Calculated properties

Calculations on W3S2Se4 (P3m1) (+0.5% uniaxial strain along [11-20]) with HLE16 yield a hole effective mass (harmonic mean over directions) of 0.815 mₑ.

With PBEsol, we obtain for Ca4Ti3O10 (I4/mmm) (at 10 GPa) a hole effective mass (harmonic mean over directions) of 1.216 mₑ.

With rSCAN, we obtain for C4H4Cl2 (P-1) (at 3 GPa) a hole effective mass (harmonic mean over directions) of 2.825 mₑ.

With rMGGAC, we obtain for SeS (selenium monosulfide) (P1) (+1% biaxial strain in the (001) plane) (remark: doubtful) a hole effective mass (harmonic mean over directions) of 0.894 mₑ.

With TASK, we obtain for BiGaO3 (P4mm) a hole effective mass (harmonic mean over directions) of 0.750 mₑ.

Calculations on Ba3ZrTi2O9 (Pmm2) with LDA (remark: doubtful) yield a hole effective mass (harmonic mean over directions) of 1.253 mₑ.

With rVV10, we obtain for C4Br2F6Te (C2/c) (at 1.5 GPa) a hole effective mass (harmonic mean over directions) of 1.908 mₑ.

Calculations on CaZrN2O8 (P-3) with PBEsol (remark: doubtful) yield a hole effective mass (harmonic mean over directions) of 1.798 mₑ.

With PBEsol, we obtain for C4S6 (P21/c) a hole effective mass (harmonic mean over directions) of 1.800 mₑ.

Calculations on K4Au2PBi (Amm2) (+2% uniaxial strain along [100], other dimensions held) with r2SCAN (remark: doubtful) yield a hole effective mass (harmonic mean over directions) of 1.142 mₑ.

With r2SCAN, we obtain for Mg8SeTe7 (Pmm2) (+1.5% uniaxial strain along [010]) a hole effective mass (harmonic mean over directions) of 0.503 mₑ, an E_strained − E_unstrained of 0.879 meV per atom and a uniaxial stress σ (positive in tension) of 0.570 GPa.

With r2SCAN, we obtain for AuCuBrI (P3m1) a hole effective mass (harmonic mean over directions) of 0.433 mₑ.